Task: estimate the r²SCAN+rVV10 result for amorphous Si25.2La13O45.8N16.1 (remark: a learned potential made the glass).
Answer: mean Born charge (La) 4.01 e, mean Born charge (N) -2.38 e, mean Born charge (O) -2.05 e and mean Born charge (Si) 3.18 e

Q: What does r²SCAN+rVV10 give for amorphous SiN:H (44 at.% Si, 23 at.% N and 33 at.% H, density 2.417 g/cm³) (remark: a learned potential made the glass)?
A: The mean Born charge (H) is -0.53 e, the mean Born charge (N) is -2.86 e and the mean Born charge (Si) is 1.88 e.